Calculated properties

We ran r2SCAN+rVV10 on hexagonal MoTe₂ (0001) grown on orthorhombic K₂S₃ (110) and found that its W_sep is 0.259 J m-2, its minimum interfacial distance is 3.35 Å and its interface dipole potential step ΔV is 0.552 eV.
We ran r2SCAN+rVV10 on monoclinic Ni₃Sn₄ (201̄) grown on orthorhombic CaH₂ (001) (remark: this method failed a lab check: work of separation) and found that its W_sep is 1.02 J m-2.
When Pmc21 InGaN2(100) [wurtzite (11-20)] on R3m BaTiO3(11-20) is calculated with r2SCAN+rVV10 with HSE06 band edges, the valence band offset of InGaN₂ with respect to BaTiO₃ is 1.84 eV and the conduction band offset of InGaN₂ with respect to BaTiO₃ is -0.232 eV.
When hexagonal Re (0001) grown on SnSe (100) (Pnma) is calculated with r2SCAN+rVV10, the minimum interfacial distance is 2.54 Å and the interface dipole potential step ΔV is 0.851 eV.
We ran r2SCAN+rVV10 on cubic Au (111) grown on monoclinic ZnWO₄ (010) (remark: this method failed a lab check: work of separation) and found that its W_sep is 0.594 J m-2.
When tetragonal SrO₂ (001) with a monoclinic Ni₃Sn₄ (100) overlayer is calculated with r2SCAN+rVV10 with HSE06 band edges (remark: this method failed a lab check: a barrier's change between two metals on one substrate), the electron injection barrier is 2.56 eV and the hole injection barrier is 2.15 eV.
When orthorhombic Cu₃Ge (001) grown on rhombohedral KBrO₃ (112̄0) is calculated with r2SCAN+rVV10, the minimum interfacial distance is 2.14 Å and the interface dipole potential step ΔV is 0.965 eV.
When a SnO/BiOI van der Waals heterostructure is calculated with r2SCAN+rVV10 with HSE06 band edges (remark: this method failed a lab check: barrier for holes), the valence band offset of BiOI with respect to SnO is -0.684 eV.